{"formula": "NpAl2", "sg": "Fd-3m, no. 227", "xc": "r²SCAN", "reflectivity (450 nm) [%]": 56, "reflectivity (550 nm) [%]": 57, "reflectivity (633 nm) [%]": 59, "reflectivity (650 nm) [%]": 60}
{"formula": "CaPdAgSn", "sg": "F-43m, no. 216", "xc": "r²SCAN", "reflectivity (450 nm) [%]": 49, "reflectivity (550 nm) [%]": 70, "reflectivity (633 nm) [%]": 60, "reflectivity (650 nm) [%]": 57}
{"formula": "Sc3Ni4Ge2Si2", "sg": "Immm, no. 71", "xc": "r²SCAN", "reflectivity (450 nm) [%]": 48, "reflectivity (550 nm) [%]": 51, "reflectivity (633 nm) [%]": 52, "reflectivity (650 nm) [%]": 52}
{"formula": "MgIr2Ga", "sg": "P4/mmm, no. 123", "xc": "r²SCAN", "reflectivity (450 nm) [%]": 46, "reflectivity (550 nm) [%]": 46, "reflectivity (633 nm) [%]": 45, "reflectivity (650 nm) [%]": 44}